DFT results

r²SCAN run on VTaO5 in #85 finished: C16 = -1.9 GPa